crystal; space group; system; theory; remark; result
4H-SiC; -; iron substitutional on carbon (FeC), 4H, C k site, charge state +2, 2 unpaired electrons, off-site Fe, free-carrier scattering neglected, defect concentration 1×10²⁰ cm⁻³; HSE06 (partly with r2SCAN force constants) + T-matrix and Boltzmann transport; "the same calculation in r2SCAN missed its lab check on dopants that give free carriers; the defect's scattering is probably a little low; leaves out scattering by the defect's spin or reorientation; from a small supercell, whose images affect the defect strongly"; "mean phonon-defect scattering rate from the force-constant change alone (2 THz) 0.25 ns⁻¹; mean phonon-defect scattering rate from the force-constant change alone (3 THz) 1.4 ns⁻¹; mean phonon-defect scattering rate from the force-constant change alone (4 THz) 6.2 ns⁻¹; mean phonon-defect scattering rate from the force-constant change alone (6 THz) 83 ns⁻¹; mean phonon-defect scattering rate from the force-constant change alone (8 THz) 180 ns⁻¹; mean phonon-defect scattering rate from the force-constant change alone (12 THz) 130 ns⁻¹"
β-Ga₂O₃; #12; antimony substitutional on gallium (SbGa), octahedral Ga position, defect charge +2, N_defect = 1 x 10^20 cm^-3, carrier scattering of phonons omitted; r2SCAN + T-matrix and Boltzmann transport; "this method missed its lab check on dopants that give free carriers; the defect's scattering is probably a little low"; "mean phonon-defect scattering rate from the force-constant change alone (1.5 THz) 0.67 ns⁻¹; mean phonon-defect scattering rate from the force-constant change alone (2 THz) 3.7 ns⁻¹; mean phonon-defect scattering rate from the force-constant change alone (3 THz) 18 ns⁻¹; mean phonon-defect scattering rate from the force-constant change alone (4 THz) 47 ns⁻¹; mean phonon-defect scattering rate from the force-constant change alone (6 THz) 58 ns⁻¹"